Calculated properties

Task: estimate the r²SCAN+U result for Al3VO6 (R-3).
Answer: E_form -3.16 eV per atom

Task: estimate the r²SCAN result for NiAs-type TiAs (P63/mmc).
Answer: E_form -1.05 eV per atom

Task: estimate the r²SCAN result for Zr13Lu6N20 (R-3m).
Answer: E_form -1.92 eV per atom

Q: What does r²SCAN give for CoBaSi (P4/nmm)?
A: The E_form is -0.41 eV per atom.

Q: What does r²SCAN give for AlRuFeTa (P4/nmm)?
A: The E_form is -0.54 eV per atom.

In the lab, V2O5 (Pmmn) shows a formation enthalpy of -1600 kJ/mol, or -2.37 eV/atom (298 K).
Q: What does r²SCAN+U+rVV10 give for β-V2O5 (P21/m)?
A: The E_form is -2.26 eV per atom.

Task: estimate the r²SCAN result for GaNiCoMn (P4/nmm).
Answer: E_form -0.35 eV per atom

Task: estimate the r²SCAN result for Y7Al8ThO24 (Pm).
Answer: E_form -3.57 eV per atom

Task: estimate the r²SCAN+U+rVV10 result for MoB2O6 (P21).
Answer: E_form -2.20 eV per atom

In experiments on Al2Si2O7 (phase not stated), the formation enthalpy is -3.026 eV/atom (298 K).
Task: estimate the r²SCAN result for Al2Si2O7 (P21/c).
Answer: E_form -3.12 eV per atom

Q: What does r²SCAN+rVV10 give for Bi3GaO6 (Cmc21)?
A: The E_form is -1.49 eV per atom.

Q: What does r²SCANh give for ordered Mg2.5Zn10.5GaSe14 (Cm)?
A: The E_form is -0.95 eV per atom.

Task: estimate the r²SCAN result for AlNiLiBr6 (P-1).
Answer: E_form -1.16 eV per atom

Q: What does r²SCAN give for Ru4Hf3Si (P4/mmm)?
A: The E_form is -0.80 eV per atom.

Q: What does r²SCAN give for Hf2MoC3 (C2/m)?
A: The E_form is -0.70 eV per atom.

Q: What does r²SCAN+rVV10 give for Al7Ir4Ru8Cs2Ge3Si2 (I4/mmm)?
A: The E_form is -0.62 eV per atom.